compound & space group & case & functional & remark & result \\
\hline
Ga4Al4Sb7As & R3m & - & LDA & doubtful: it includes the strain energy of another functional's geometry & heat of formation -0.2 eV atom⁻¹ \\
Ta4Ti2NbVB8 & C2/m & - & PET-OMat-S (machine-learned potential) & - & heat of formation -0.6 eV atom⁻¹ \\
OsSb2 & - & (100)-oriented slab, about 9 Å thick & LDA & - & WF 4.8 eV \\
InAlPAs & R3m & (11-20) surface, 8.1 Å film & LDA & - & computed direct band gap 1.543 eV \\
Mg2CdZnO4 & R-3m & - & PBEsol & - & unit-cell edge length a 3.072 Å; cell length c 30.38 Å \\
IrNi3 & R-3m & (11-20) surface, 6.5 Å film & optB88-vdW & - & WF 4.5 eV \\
SnSiGeO6 & P1 & - & PBE & - & heat of formation -1.9 eV atom⁻¹ \\
Sc4InN5 & R-3m & neutral In-on-Sc antisite (InSc) (site 2 of 2), 30-atom cell, from the pure elements & PBEsol & - & formation energy 4.7 eV \\
Ni & - & (001) surface, 15.8 Å film & WC & - & net magnetic moment μ 0.7 μB per atom \\
WMo3 & Immm & (010) surface, 6.7 Å film & r2SCAN & - & computed band gap 0.0 eV \\
Ba2HfPbO6 & P4/mmm & - & PBEsol & - & average volume per atom 15 Å3/atom \\
W2MoS3Se3 & Cm & - & PBE+D3(BJ) & - & heat of formation -0.8 eV atom⁻¹ \\
Si2GeO6 & C2 & - & MACE-MPA-0 (machine-learned potential) & - & E_mix (ref. SiO2 and GeO2, both P3221) 8.072 meV per atom \\
SnSi11 & R3 & neutral Li in an interstitial position (Li_i), 48-atom cell & LDA & - & maximum host-atom displacement 0.087 Å \\
Si6C5Ge & Pmm2 & - & r2SCAN & - & unit-cell edge length a 3.125 Å; unit-cell parameter b 9.853 Å; cell length c 4.531 Å \\
LuInScAlO6 & R3 & - & HSE06 & doubtful: it includes the strain energy of another functional's geometry & E_mix (ref. Lu2ScAlO6 and In2ScAlO6, both R3) -4.242 meV per atom \\
Ta3CN2 & Ama2 & - & PBEsol & - & unit-cell edge length a 5.818 Å; unit-cell parameter b 8.993 Å; cell length c 5.254 Å; mass per unit volume 14.08 g cm⁻³; avg. NN distance r_NN 2.083 Å; minimum interatomic distance 2.034 Å \\
hcp Lu & - & (0001) surface, 10.9 Å film & PBE & - & electronic density of states near the Fermi level (within about 0.2 eV) 2.352 states/eV per atom \\
NbBiCl & P3m1 & sheet, 3 layers & r2SCAN & - & electronic density of states near the Fermi level (within about 0.2 eV) 0.511 states/eV per atom \\
NiFe & - & (101)-oriented slab, about 10 Å thick ({111} on the underlying cubic axes) & r2SCAN & - & electronic density of states near the Fermi level (within about 0.2 eV) 0.713 states/eV per atom; spin polarization near the Fermi level -58.29 %; largest atomic spin magnetic moment 3.121 μ_B \\
Zr3C2N & P-31m & (10-10) surface, 14.6 Å film & r2SCAN & - & WF 3.4 eV \\
YPtCu4 & F-43m & Zn substituting for Cu, 1 in 16 & LDA & - & unit-cell edge length a 6.898 Å; mean dopant-site bond length (CN = 6) 2.452 Å; per-atom volume change ΔV/V_0 0.540 % \\
In2TeSe & R3m & - & r²SCAN+D3(BJ) & doubtful: it includes the strain energy of another functional's geometry & heat of formation -0.5 eV atom⁻¹ \\
InScN2 & Pmmn & - & LDA & - & electron effective mass m* 0.67 m_0 \\